Calculations on the reaction SiH2(NEt2)2 → C8H21N2Si* + H* (by C-H scission; SiH2(NEt2)2 = bis(diethylamino)silane) at a full inhibitor layer of butanethiol (bound by BuSH → C4H9S* + ½ H2; 5.7 per nm²) on clean (0001) facet of Ru (1.57 nm² surface unit cell, gas-phase pressure of 10 Pa) with transition-state theory on rev-vdW-DF2//r²SCAN+rVV10 (remark: not checked against measurements; a higher saddle may lie on the way; an unconfirmed saddle; the inhibitors move aside, over an unknown barrier; with estimated vibrations) yield an Arrhenius activation energy at 250 °C, relative to the adsorbed state of 3.04 eV, a lg(k/s⁻¹) for the reaction starting from the adsorbed state, 250 °C of -17.8, a common logarithm of the rate coefficient for the reverse process (per second) at 250 °C of 9.8 and a log10 of the reactive sticking coefficient at 250 °C of -32.7.

Calculations on tricarbonyl(cycloheptatriene)molybdenum adsorbed on a full inhibitor layer of acetylacetone (enol) (bound by Hacac → C5H7O2* + ½ H2; 3.4 per nm²) on clean TiN(100) (1.78 nm² of surface per supercell) with optB88-vdW//r²SCAN+rVV10 (remark: not checked against measurements; its electronic state is in doubt) yield a molecular adsorption energy (negative if bound) of -0.75 eV.

With transition-state theory on ωB97M-V//r²SCAN+rVV10, we obtain for the reaction [C4H10O3Si]H* + Hf(NMe2)4 → [C4H10O3Si]Hf(NMe2)3* + HNMe2 (Hf(NMe2)4 = tetrakis(dimethylamido)hafnium) at a full inhibitor layer of butyltrihydroxysilane (bound by Si(nBu)(OH)3 + OH* → SiC4H11O3* + H2O; 4.2 per nm²) on amorphous HfO2 surface bearing 6.7 OH groups per nm² (1.19 nm² surface unit cell, gas-phase pressure of 10 Pa) (remark: not checked against measurements; one patch of a glass that a learned potential made; the reference layer relaxed to a lower form; with estimated vibrations) an Arrhenius activation energy at 250 °C, relative to the adsorbed state of 0.28 eV, a lg(k/s⁻¹) for the reaction starting from the adsorbed state, 250 °C of 6.6, a common logarithm of the rate coefficient for the reverse process (per second) at 250 °C of 3.0 and a log10 of the reactive sticking coefficient at 250 °C of -5.6.

With transition-state theory on HSE06-D3(BJ)//r²SCAN+rVV10, we obtain for the reaction O-H* + AlHMe2 → O-AlHMe* + CH4 (AlHMe2 = hydridodimethylaluminium) at a full inhibitor layer of (dimethylamino)trimethylsilane (bound by SiMe3(NMe2) + H* → SiC3H9* + C2H7N; 2.8 per nm²), less one molecule per cell, on amorphous SiO2 surface bearing 4.1 OH groups per nm² (1.45 nm² surface unit cell, gas-phase pressure of 10 Pa) (remark: not checked against measurements; one patch of a glass that a learned potential made; the slab has a lower form; with estimated vibrations) a log10(net TOF / s⁻¹) at 150 °C, without competing reactions of 1.5, a log10(net TOF / s⁻¹) at 250 °C, without competing reactions of 0.9 and a log10(net TOF / s⁻¹) at 350 °C, without competing reactions of 0.5.